{"formula": "decomposition of surface-bound SiF2CH3 to surface-bound SiFCH3 and fluorine adatom on Pt(111)", "xc": "optB88-vdW//rev-vdW-DF2", "remark": "not checked against measurements", "energy of reaction with all species adsorbed separately [eV]": 1.58}
{"formula": "reaction cyclo[C(CC)CHCHCHCH]* → CHCHCHCHCCC* on Mo(110) precovered with 10.7 O per nm²", "case": "surface cell area 1.12 nm²", "xc": "optB88-vdW//rev-vdW-DF2", "remark": "not checked against measurements; the layer rearranges into a higher form than its reference, and a lower one may exist; the layer has a lower arrangement that the search missed", "energy of reaction with all species adsorbed separately [eV]": 0.55}
{"formula": "diamond(111) with a full monolayer of H on the top C atoms, one each", "case": "etch step (*C)3CH + O(g) → (*C)3C• + OH(g) (O• taking H), 0.88 nm² surface cell", "xc": "r²SCAN+rVV10", "remark": "not checked against measurements; other bonds change too", "net reaction energy including product desorption, relative to the separated reactants [eV]": -0.32, "E(adsorbed products) − E(separated reactants) [eV]": -4.49, "desorption energy (E_des) of the gas-phase product [eV]": 4.17}
{"formula": "the reaction TaCp2(NH)* + H* → TaCp(NH)* + CpH* on N-terminated ε-TaN(10-11)", "xc": "optB88-vdW//rev-vdW-DF2", "remark": "this method puts whole depositions too far uphill", "energy of reaction with all species adsorbed separately [eV]": -0.02}
{"formula": "reaction tmm* → CH2CCH2* + CH2* on Hf/N-terminated HfN(100)", "case": "tmm: trimethylenemethane", "xc": "rev-vdW-DF2", "remark": "not checked against measurements", "energy of reaction with all species adsorbed separately [eV]": 1.45}
{"formula": "W(110), with half a layer of O in threefold hollows (2×1)", "case": "reaction Si2Cl6 → SiCl3* + SiCl3* (dissociative adsorption; SiCl3 = trichlorosilyl), 1.13 nm² cell", "xc": "rev-vdW-DF2//r²SCAN+rVV10", "remark": "not checked against measurements", "reaction energy relative to the separated reactants [eV]": -0.68, "energy change from the separated reactants to the product, at the best site located [eV]": -1.70}
{"formula": "Ni(CH2CHCH2)* → Ni(CH2CHCH)* + H* on the Al-terminated Ni2Al3(10-11) surface", "xc": "rev-vdW-DF2", "remark": "this method puts whole depositions too far uphill", "energy of reaction with all species adsorbed separately [eV]": 0.05}
{"formula": "the reaction AlCl* → Al* + Cl* on Al/Rh-terminated RhAl(110) precovered with 4.9 AlCl per nm²", "case": "1.01 nm² cell", "xc": "r²SCAN+rVV10//rev-vdW-DF2", "remark": "this method puts whole depositions too far uphill; an adsorbed state may be short-lived", "energy of reaction with all species adsorbed separately [eV]": 1.38}
{"formula": "Si(111) covered by 1 ML H (one per top Si atom)", "case": "etch step (*Si)SiF3 + F(g) → *Si• + SiF4(g) (F• breaking the last Si-Si back bond), 1.15 nm² surface cell", "xc": "RPBE//r²SCAN+rVV10", "remark": "not checked against measurements", "net reaction energy including product desorption, relative to the separated reactants [eV]": -3.88}
{"formula": "(2×1) Si0.5Ge0.5(100) with one chlorine atom chemisorbed on each atom of the surface dimers", "case": "etch step (*Si)GeCl3 → *SiCl + GeCl2(g) (GeCl2 leaving; once the site has reacted with 2 HCl), cleaving the 2.15 and 2.43 Å bonds of the Ge initially bound to Cl (2.15, 2.15, 2.15 Å) and Si (2.43 Å), 1.22 nm² slab cell", "xc": "HSE06-D3(BJ)//r²SCAN+rVV10 with a ωB97M-V cluster correction", "remark": "not checked against measurements; includes the strain of a crowded layer; may include the relief of strain in an etched pit; one random arrangement of the alloy", "reaction energy to the pre-desorption adsorbed state [eV]": -0.32}
{"formula": "unpassivated Nb(110) surface", "case": "reaction H2 → H* + H* (dissociative adsorption), 1.23 nm² surface cell", "xc": "RPBE//r²SCAN+rVV10", "remark": "not checked against measurements", "reaction energy relative to the separated reactants [eV]": -1.44, "energy change from the separated reactants to the product, at the best site located [eV]": -1.56}
{"formula": "the reaction H2* + Br* → HBr* + H* on Si-terminated ZrSi2(021) (axes c < a < b)", "xc": "RPBE//rev-vdW-DF2", "remark": "not checked against measurements", "energy of reaction with all species adsorbed separately [eV]": 0.96}
{"formula": "AlN(0001) (top-layer Al sites: 75% Al-OH, 25% Al-H2O)", "case": "etch step *Al + *OH + HI(g) → *Al-I + H2O(g) (HI turning OH into H2O), 1.00 nm² surface cell", "xc": "HSE06-D3(BJ)//r²SCAN+rVV10", "remark": "not checked against measurements; other bonds change too; the polar slab has an unscreened field; the surface is metastable, as it has a lower form", "energy of the separated products relative to the separated reactants [eV]": -0.39}
{"formula": "surface reaction NH3_ads → NH2_ads + H_ads on Ir(111) with 9.7 × 10¹⁴ cm⁻² of preadsorbed O", "case": "surface cell area 1.03 nm²", "xc": "r²SCAN+rVV10//rev-vdW-DF2", "remark": "not checked against measurements; the layer rearranges into a higher form than its reference, and a lower one may exist; the search may have missed a lower arrangement of the layer", "energy of reaction with all species adsorbed separately [eV]": 1.45}
{"formula": "reaction RuF5* + AlH3* → AlH3F* + RuF4* on the Al/Ru-terminated RuAl(110) surface", "xc": "r²SCAN+rVV10//rev-vdW-DF2", "remark": "this method puts whole depositions too far uphill; the energy of spin polarization is rev-vdW-DF2's; the slab's lower magnetic state isn't used", "energy of reaction with all species adsorbed separately [eV]": -1.49}
{"formula": "vitreous Y2O3", "case": "reaction Y-O + HBr → Y-Br + H-O of one molecule with one Y-O bond, for a single typical 2.45 Å bond, target Y 7-fold coordinated by O, leaving O 4-fold by Y at 88°, 91° and 141° to the bond", "xc": "r²SCAN on r²SCAN+rVV10 geometries", "remark": "the same calculation in r2SCAN+rVV10 missed its lab check on reaction energies; a learned potential made the glass; other bonds change too; the search is unsure in glasses with a metal; the molecule falls apart with no barrier; the attacked bond doesn't fully break", "product-state energy with the free molecule plus empty glass as the zero of energy (negative = more stable) [eV]": -0.33}